formula & symmetry & system & method & volume [Å³ per atom] \\
\hline
Ra$_{3}$Mo$_{2}$O$_{9}$ (radium molybdenum oxide) & P6$_{3}$/mmc & nonmagnetic calculation & r2SCAN+U & 16.6 \\
alpha-NaAlO2 & R-3m & - & DFT-HSE06 & 9.4 \\
Ti$_{6}$C$_{2}$N$_{3}$ & C2/m & - & DFT-r2SCAN & 10.7 \\
V$_{2}$Ru$_{2}$OsTe (vanadium ruthenium osmium telluride) & I$\bar{4}$m2 & - & DFT-r2SCAN & 18.0 \\
Zr$_{5}$Ag$_{2}$H$_{8}$ (zirconium silver hydride) & I4/mmm & - & DFT-PBEsol & 10.8 \\
GeAs$_{2}$ (germanium diarsenide) & Pnnm & - & DFT-r2SCAN & 21.4 \\
Mo$_{6}$HTe$_{8}$ & R$\bar{3}$ & - & DFT-r2SCAN & 24.6 \\
Lu$_{3}$Ti$_{2}$Pt$_{3}$ intermetallic & P6$_{3}$/mcm & - & DFT-r2SCAN & 19.7 \\